When a Mo atom (in F5Mo; bonded to 5 F, and to O of the surface) of reacted MoF6 (split into F5Mo (on O) and F (on Hf)) on aminated monoclinic HfO2(001) with 3.8 × 10¹⁴ cm⁻² bridging NH2 and 3.8 × 10¹⁴ cm⁻² bridging OH (0.95 nm⁻² coverage) is calculated with r2SCAN+rVV10 (remark: the surface is metastable, as it has a lower form; other products may be lower), the shortest Mo–F bond length is 1.84 Å, the length of the longest molybdenum–fluorine bond is 1.93 Å, the molybdenum–oxygen bond distance to the surface is 1.74 Å and the height z (z = 0 at the top heavy atom of the adsorbate-free surface) is 2.4 Å. When a Mo atom (in F5Mo; bonded to 5 F, and to O of the surface) of reacted MoF6 (split into F5MoO (with O from the slab, on Zn) and F (on Zn)) on bare wurtzite ZnO(10-10) (coverage 0.75 per nm²) is calculated with r2SCAN+rVV10 (remark: other products may be lower), the shortest Mo–F bond length is 1.83 Å, the length of the longest molybdenum–fluorine bond is 2.09 Å, the molybdenum–oxygen bond distance to the surface is 1.66 Å and the height z (z = 0 at the top heavy atom of the adsorbate-free surface) is 3.3 Å.